Simulation summary

r²SCAN run on Mg2Pd [I4/mmm] finished: ρλ figure of merit for basal-plane transport = 9.322 10⁻¹⁶ Ω m², ρ × λ parallel to the c axis = 11.42 10⁻¹⁶ Ω m²
r²SCAN run on tetragonal RuTaTiW [P4mm] finished: ρλ figure of merit for basal-plane transport = 9.660 10⁻¹⁶ Ω m², ρ × λ parallel to the c axis = 13.30 10⁻¹⁶ Ω m²